{"formula": "Y3RuPd2(100) surface", "sg": "P4/mmm", "case": "top layer 3 Y, then RuPd2 and, on the other side, top layer RuPd2, then 3 Y", "xc": "r2SCAN meta-GGA", "mean specific surface energy [J/m2]": 1.78, "average isotropic surface stress (positive = tensile) [N/m]": 0.4}
{"formula": "ZnCoPdO4(101) surface", "sg": "Imma", "case": "top layer a half-occupied layer of Co, then Zn", "xc": "r2SCAN meta-GGA", "E_vac − EF [eV]": 4.0}
{"formula": "CaGe(PO4)2", "sg": "C2/c", "case": "(100) surface, ending in half a plane of Ca over O", "xc": "r2SCAN meta-GGA", "direction-averaged surface stress (tensile positive) [N/m]": -1.0}
{"formula": "Heusler Fe2TiSn", "sg": "Fm-3m", "case": "(110) surface, ending in Fe2TiSn over Fe2TiSn", "xc": "r2SCAN meta-GGA", "direction-averaged surface stress (tensile positive) [N/m]": 1.5}
{"formula": "C36 HfZn2", "sg": "P63/mmc", "case": "(10-10) surface, ending in 2 Zn over Hf4Zn2 and, on the other side, ending in Hf2Zn3 over 4 Zn", "xc": "r2SCAN meta-GGA", "mean specific surface energy [J/m2]": 1.80, "average isotropic surface stress (positive = tensile) [N/m]": 1.5}
{"formula": "barium metasilicate (BaSiO3)", "sg": "C2/c", "case": "(110)-oriented surface, top layer a half-occupied layer of Ba, then O, O, Ba and Si", "xc": "r2SCAN meta-GGA", "surface relaxation Δz of the outer Ba atoms (relative to the slab center, outward positive) [Å]": -0.20}
{"formula": "bismuth tungsten oxide (Bi2WO6)", "sg": "Aea2", "case": "neutral Vac_O defect, 8b site (0.23, 0.25, 0.71), under O-rich conditions", "xc": "r2SCAN meta-GGA", "E_form [eV]": 3.9}
{"formula": "Ba3Bi0.75Sb0.25N", "sg": "P63/mmc", "case": "random alloy", "xc": "HSE06 hybrid DFT", "Ec(k ≈ (0, 0, 0.21)) − E_VBM [eV]": 1.53}
{"formula": "wolframite-type gallium orthotantalate", "case": "vanadium-for-tantalum substitution", "xc": "HSE06 hybrid DFT", "remark": "further charges may be stable", "spectral width of the emission at T = 300 K (h⁺ capture, initial q = -1) [eV]": 0.71}
{"formula": "monoclinic monocalcium gallate", "case": "H_i defect", "xc": "HSE06 hybrid DFT", "trap level Et − Ev (-/+) [eV]": 4.15, "trap depth Ec − Et (-/+) [eV]": 0.74}
{"formula": "strontium magnesium tantalate (Sr3MgTa2O9)", "sg": "P-3m1", "case": "(0001)-oriented surface, top layer a half-occupied layer of Mg, then SrO3", "xc": "r2SCAN meta-GGA", "surface energy per unit area [J/m2]": 1.4}
{"formula": "spinel zinc indate", "case": "In_i defect", "xc": "HSE06 hybrid DFT", "remark": "further charges may be stable", "trap level Et − Ev (2+/3+) [eV]": 2.71, "trap depth Ec − Et (2+/3+) [eV]": 0.24, "trap level Et − Ev (+/2+) [eV]": 2.84, "trap depth Ec − Et (+/2+) [eV]": 0.11, "trap level Et − Ev (0/+) [eV]": 2.92, "trap depth Ec − Et (0/+) [eV]": 0.03}